First-principles data

crystal; case; theory; remark; (-/+) thermodynamic transition level below the conduction band edge [eV]
N on O's site in amorphous InGaZnO4 (cooled at 270 K/ps); at an O site originally bonded to Ga at 1.83 Å, Zn at 2.02 Å, In at 2.14 Å, In at 2.21 Å; HSE06 (relaxed in HSE06); "a learned potential made the glass; not checked against measurements, and a related check on crystals missed; the RPA puts such levels lower in energy; one site in one model"; 1.24